Simulation summary

## Y3GaSe2 (Immm)
r²SCAN results
atomic volume: 24.7 Å³ per atom

## Sc₂Se, (100) thin film, thickness ≈ 7 Å, In substituted for the outermost Sc
rev-vdW-DF2 results
WF: 4.42 eV